* Br1 Cl8 Na1 Ti2 in P21/m: r2SCAN+U+rVV10 Debye-averaged speed of sound 2.02 km s⁻¹, longitudinal sound velocity along the fastest direction 3.85 km s⁻¹, minimum acoustic velocity v_min over all propagation directions 1.63 km s⁻¹, acoustic impedance Z (polycrystal) 8.7 MRayl, Cahill minimum thermal conductivity κ_min at 300 K 0.43 W/mK